First-principles data

Al on In's site next to Al on In's site in bixbyite In2O3 [Ia-3] (charge +1, spin 1/2, on the In site with 6 O at a mean 2.18 Å and the In site with 6 O at a mean 2.19 Å, about C1 symmetry, nucleus: In with 6 O at 2.11 to 2.32 Å, 2.32 Å from the atom with the most spin) was studied in HSE06 hybrid DFT (remark: the isotropic part lacks core polarization), where its principal ¹¹⁵In hyperfine coupling constant of smallest magnitude equals -233 MHz, its A(¹¹⁵In) principal value (second largest in magnitude) equals -242 MHz and its largest-magnitude principal value of the ¹¹⁵In hyperfine tensor equals -257 MHz. Oxygen at the phosphorus position complexed with a hydrogen interstitial defect in InP (charge +1, spin 1/2, about C3v symmetry, nucleus: In with 1 O at 2.39 Å, 3 P at 2.52 to 2.55 Å and 1 H at 2.70 Å, 2.7 Å from the atom with the most spin, mean of 3 alike) was studied in HSE06 hybrid DFT (remark: this charge is never the stable one; the isotropic part lacks core polarization), where its principal ¹¹⁵In hyperfine coupling constant of smallest magnitude equals 16.8 MHz, its A(¹¹⁵In) principal value (second largest in magnitude) equals 18.1 MHz and its largest-magnitude principal value of the ¹¹⁵In hyperfine tensor equals 48.5 MHz.